First-principles data

According to r²SCAN+rVV10, a single Ir adatom at a close-packed step of Cu(100) (remark: this method missed its lab check on barriers; the adatom is metastable, as it's lower once it enters or rearranges the surface) has a terrace hopping barrier, upper terrace of 1.146 eV, an Ed for hopping along the lower side of the step edge of 0.605 eV, a downhill hopping barrier across the step, from the upper edge of 1.784 eV, a saddle-point energy for hopping down the step relative to the terrace-diffusion saddle point of 0.636 eV, an Ea for step descent by exchange (initial state at the upper step edge) of 0.464 eV and an Ehrlich–Schwoebel barrier for exchange (step-descent saddle energy minus terrace saddle energy) of -0.685 eV. At the RPBE level, one adsorbed Ir atom at an A-type step (square microfacet) of Ir(111) with an alternating Ir–In step edge (remark: the same calculation in r2SCAN+rVV10 missed its lab check on barriers; the adatom is metastable, as it's lower once it enters or rearranges the surface; the added element's arrangement is assumed) shows a terrace hopping barrier, upper terrace of 0.442 eV, an Ed for hopping along the lower side of the step edge of 1.138 eV, a downhill hopping barrier across the step, from the upper edge of 0.928 eV, a saddle-point energy for hopping down the step relative to the terrace-diffusion saddle point of 0.360 eV, an Ea for step descent by exchange (initial state at the upper step edge) of 0.136 eV and an Ehrlich–Schwoebel barrier for exchange (step-descent saddle energy minus terrace saddle energy) of -0.432 eV.